First-principles data

* α-quartz germanium dioxide (space group P3121), Si_Ge–Hf_Ge complex, charge +1, spin 1/2, about C1 symmetry, nucleus: Ge with 4 O at 1.73 to 1.74 Å, 4.4 Å from the atom with the most spin: r²SCAN on HSE06 geometries (remark: HSE06, which gave the structure, may spread the hole too far; the isotropic part lacks core polarization) ⁷³Ge Fermi contact hyperfine interaction 2.44 MHz, anisotropic ⁷³Ge hyperfine coupling constant b (A∥ = a + 2b) -0.03 MHz
* diamond-cubic germanium, V_Ge–As_Ge complex, at the measured lattice, charge -2, spin 1/2, about Cs symmetry, nucleus: Ge with 4 Ge at 2.46 to 2.53 Å, 2.53 Å from the atom with the most spin, mean of 2 alike: hybrid DFT (HSE06) (remark: probably depends on the cell's size; sensitive to the k-mesh; the isotropic part lacks core polarization) ⁷³Ge Fermi contact hyperfine interaction -26.5 MHz, anisotropic ⁷³Ge hyperfine coupling constant b (A∥ = a + 2b) -3.48 MHz